Task: estimate the r²SCAN+D3(BJ)-ATM result for C16H12Se2 (P2_1, No. 4).
Answer: energy of formation 0.0 eV/atom